Simulation summary

1. Al1 N1, zinc substitutional on aluminum paired with a titanium substitutional on aluminum (ZnAl–TiAl), charge -1, spin 1/2, about Cs symmetry, nucleus: Al with 4 N at 1.87 to 1.91 Å, 3.19 Å from the atom with the most spin, mean of 2 alike: PBEsol on HSE06 geometries quadrupole coupling constant CQ(²⁷Al) -2.70 MHz, integrated spin magnetization in the atom's Voronoi volume 0.011 electrons
2. alpha-Al2O3 (R-3c, No. 167), technetium substitutional on aluminum (TcAl), charge +1, spin 3/2, about C3 symmetry, nucleus: Al with 6 O at 1.84 to 1.99 Å, 3.56 Å from the atom with the most spin, mean of 3 alike: r2SCAN on HSE06 geometries quadrupole coupling constant CQ(²⁷Al) 2.59 MHz, integrated spin magnetization in the atom's Voronoi volume 0.005 electrons